We ran WC on Ga4NAs3 in Cmmm, #65 (external pressure of 12 GPa) and found that its density of states within about 0.2 eV of the Fermi energy is 0.342 states/eV per atom.
We ran PBE on PbTi2SnO6 in P4/mmm, #123 (external pressure of 1.5 GPa) and found that its theoretical energy gap is 1.22 eV.